Simulation summary

r2SCAN+rVV10 run on pristine anatase TiO2(101), F atom (bonded to N; one of 3 alike) of intact adsorbed NF3, coverage 0.86 per nm² (remark: at best metastable, as a reacted form is lower) finished: r(F-N) = 1.37 Å, height relative to the topmost heavy atom of the surface before adsorption = 2.3 Å